Calculated properties

With r²SCAN on HSE06 geometries, we obtain for the Li_Al-Ti_Al complex in AlN (aluminum nitride) (charge 0, spin 1/2, about Cs symmetry, nucleus: Ti with 4 N at 1.84 to 1.93 Å, part of the defect, 4.97 Å from the atom with the most spin) (remark: not checked against measurements) a CQ(⁴⁷Ti) of -12.4 MHz.
With r²SCAN on HSE06 geometries, we obtain for the La_Hf-Ti_Hf complex in hafnon (hafnium orthosilicate) (charge +1, spin 1, about C1 symmetry, nucleus: Ti with 7 O at 1.91 to 2.10 Å, part of the defect, 3.03 Å from the atom with the most spin) (remark: not checked against measurements) a CQ(⁴⁷Ti) of -15.0 MHz.
Calculations on the point defect Ir_Ti in rutile titania in #136 (charge +2, spin 3/2, about D2h symmetry, nucleus: Ti with 6 O at 1.93 to 2.06 Å, 3.63 Å from the atom with the most spin, mean of 4 alike) with PBEsol on HSE06 geometries (remark: not checked against measurements) yield a CQ(⁴⁷Ti) of -19.3 MHz.
With PBEsol on HSE06 geometries, we obtain for the Ti_Hf-O_i complex in ferroelectric orthorhombic hafnium dioxide (charge +1, spin 1/2, about C1 symmetry, nucleus: Ti with 8 O at 1.91 to 2.70 Å, part of the defect, 2.16 Å from the atom with the most spin) (remark: not checked against measurements; this charge is never the stable one; the electron may be partly the host's own; the sign means little, as η is near 1) a CQ(⁴⁷Ti) of -34.1 MHz.
Calculations on the Si_N-Ti_Si complex in β-silicon nitride (charge 0, spin 1/2, on the N site with 3 Si at a mean 1.73 Å, about Cs symmetry, nucleus: Ti with 4 N at 2.15 to 2.52 Å and 1 Si at 2.32 Å, part of the defect and with the most spin) with HSE06 (remark: not checked against measurements) yield a CQ(⁴⁷Ti) of 66.3 MHz and an electric field gradient asymmetry parameter of 0.69.
With HSE06, we obtain for the Ti_Zr-V_O complex in monoclinic zirconium oxide in #14 (charge 0, spin 1, on the O site with 3 Zr at a mean 2.09 Å, about C1 symmetry, nucleus: Ti with 6 O at 2.04 to 2.28 Å, part of the defect and with the most spin) (remark: not checked against measurements; the sign means little, as η is near 1) a CQ(⁴⁷Ti) of 39.2 MHz and an electric field gradient asymmetry parameter of 0.97.
Calculations on the Mg_In-Ti_In complex in cubic indium sesquioxide (charge +1, spin 1/2, on the In site with 6 O at a mean 2.18 Å and the In site with 6 O at a mean 2.19 Å, about C1 symmetry, nucleus: Ti with 6 O at 1.93 to 2.06 Å, part of the defect, 1.93 Å from the atom with the most spin) with DD-PBE0 on HSE06 geometries (remark: not checked against measurements; a lower, rearranged state exists) yield a CQ(⁴⁷Ti) of -16.4 MHz.
With PBEsol on HSE06 geometries, we obtain for Ag on Ti's site in tetragonal SrTiO3 in I4/mcm (charge 0, spin 1/2, about C1 symmetry, nucleus: Ti with 6 O at 1.87 to 2.05 Å, 3.96 Å from the atom with the most spin, mean of 2 alike) (remark: not checked against measurements; this charge is never the stable one; some of the distortion may be the host's own) a CQ(⁴⁷Ti) of -20.0 MHz.